Calculated properties

With HSE06, we obtain for Cu2ZnZrS4 (space group Pmn2_1) a calculated bandgap of 2.38 eV. Calculations on U3Os2NiAl3 (space group P-62m) with PBEsol yield a calculated bandgap of 0.00 eV. Calculations on Zr2TiS4Se2 (space group P3m1) with HSE06+D3 yield a calculated bandgap of 0.78 eV. With AM05, we obtain for NaSr2Pb2B3N6 (space group Fmmm) a calculated bandgap of 0.89 eV. Calculations on BaNiTe2O8 (space group R-3) with PBE0 yield a calculated bandgap of 3.72 eV. Calculations on Sr2CaNAs (space group P4/mmm) with B1WC yield a calculated bandgap of 1.03 eV. With HSE06@PBE, we obtain for a 2D slab of SnZnSe2 a calculated bandgap of 2.06 eV. Experimentally, unstrained AgGaS2 (I-42d) has a band gap of 2.62 eV (298 K). With evGW0@r2SCAN, we obtain for AgGaS2 (space group R-3m) (+1.5% shear strain between [11-20] and [1-100]) a calculated bandgap of 1.82 eV.